crystal	case	functional	remark	thermochemical onset at 0 K [eV]
ionizing collision of an electron with a free SbOF₃ molecule producing SbOF₂ + F⁺ + 2e	-	B2GP-PLYP-D3(BJ)//ωB97X-D3(BJ)	not checked against measurements	21.11
gas-phase dissociative electron attachment e⁻ + AlMe2(nBu) → AlMe(nBu) + CH3⁻	-	PBE0-D3(BJ)//ωB97X-D3(BJ)	not checked against measurements	3.47
gas-phase ion-pair formation e⁻ + WCl5(OEt) → WCl5⁻ + OEt⁺ (rearranged) + e⁻	-	r²SCAN-D4//ωB97X-D3(BJ)	not checked against measurements	6.27
e + InHBr → Br + InH+ + 2e (dissociative ionization, gas phase)	-	r²SCAN-D4//ωB97X-D3(BJ)	not checked against measurements	10.34
dissociative (e,2e) ionization of gas-phase Ta(SH) to SH⁺ and neutral Ta	-	CCSD(T)//ωB97X-D3(BJ)	not checked against measurements; a ground state's spin is unsure; an atom's spin-orbit lowering may be too small	13.58
gas-phase ion-pair formation e⁻ + Ta(NEt2)3 → Ta(NEt2)2⁺ (rearranged) + NEt2⁻ + e⁻	-	B2GP-PLYP-D3(BJ)//ωB97X-D3(BJ)	not checked against measurements; a ground state's spin is unsure	8.61
the gas-phase dissociative electron attachment e⁻ + Ti(OH)3 → Ti(OH)2 + OH⁻	-	ωB97M-V//ωB97X-D3(BJ)	not checked against measurements	3.35
gas-phase dissociative electron attachment e⁻ + AlH2(NMe2) → AlH(NMe2) + H⁻	-	B2GP-PLYP-D3(BJ)//ωB97X-D3(BJ)	not checked against measurements	3.06
gas-phase dissociative ionization e⁻ + Ir(acac)(C4H6) → Ir(C4H6) + acac⁺ (rearranged) + 2 e⁻	acac: acetylacetonato, ligand: butadiene	r²SCAN-D4//ωB97X-D3(BJ)	not checked against measurements	13.58
the gas-phase dissociative ionization e⁻ + SnMe(vinyl) → Sn(vinyl) + CH3⁺ + 2 e⁻	-	CCSD(T)//ωB97X-D3(BJ)	not checked against measurements	12.19
the gas-phase dissociative ionization e⁻ + TaCl4(NMe2) → TaCl4⁺ + NMe2 + 2 e⁻	-	B2GP-PLYP-D3(BJ)//ωB97X-D3(BJ)	not checked against measurements	10.49
SnH₂⁻ formation through loss of neutral SiH₃ in DEA to gaseous SnH₂(SiH₃)	-	PBE0-D3(BJ)//ωB97X-D3(BJ)	not checked against measurements	0.56
gas-phase dissociative ionization e⁻ + InCl2(OEt) → InCl(OEt)⁺ + Cl + 2 e⁻	-	B2GP-PLYP-D3(BJ)//ωB97X-D3(BJ)	not checked against measurements	11.20
the gas-phase dissociative electron attachment e⁻ + AcOMe → CH3CO⁻ + OCH3	parent molecule: methyl acetate	B2GP-PLYP-D3(BJ)//ωB97X-D3(BJ)	not checked against measurements	3.89
gas-phase dissociative ionization e⁻ + W(CO)4(NCMe) → W(CO)4 + MeCN⁺ + 2 e⁻	NCMe: acetonitrile	PBE0-D3(BJ)//ωB97X-D3(BJ)	not checked against measurements	13.44
electron-attachment-induced cleavage of vapor-phase MnOBr₂ into neutral MnOBr and the atomic bromine anion	-	B2GP-PLYP-D3(BJ)//ωB97X-D3(BJ)	not checked against measurements; spin-contaminated	-1.47
reaction SiH₃(CF₃)(g) + e⁻ → SiH₃⁺(g) + CF₃⁻(g) + e⁻	-	CCSD(T)//ωB97X-D3(BJ)	not checked against measurements	9.97
gas-phase dissociative electron attachment e⁻ + SiMe2Et → SiMe2 + C2H5⁻	-	B2GP-PLYP-D3(BJ)//ωB97X-D3(BJ)	not checked against measurements	2.86
dissociative attachment of a free electron to CH₂SiH₃ (gas phase, products SiH₃CH⁻ and H)	parent molecule: silylmethyl radical	CCSD(T)//ωB97X-D3(BJ)	not checked against measurements	3.25
the gas-phase dissociative ionization e⁻ + CHFBr2 → CHBr2⁺ + F + 2 e⁻	-	CCSD(T)//ωB97X-D3(BJ)	-	12.64
ionizing collision of an electron with a free SnH₂(PH₃) molecule producing SnH(PH₃) + H⁺ + 2e	-	ωB97M-V//ωB97X-D3(BJ)	not checked against measurements	16.14
the gas-phase dissociative electron attachment e⁻ + MoCp2(OMe) → MoCp(OMe)⁻ + Cp	-	PBE0-D3(BJ)//ωB97X-D3(BJ)	not checked against measurements	2.81
the gas-phase dissociative ionization e⁻ + Nb(OH)3 → Nb(OH)2 + OH⁺ + 2 e⁻	-	ωB97M-V//ωB97X-D3(BJ)	not checked against measurements; a ground state's spin is unsure	17.59
gas-phase dissociative ionization e⁻ + Ga(SMe)3 → Ga(SMe)2⁺ + SMe + 2 e⁻	-	B2GP-PLYP-D3(BJ)//ωB97X-D3(BJ)	not checked against measurements	10.02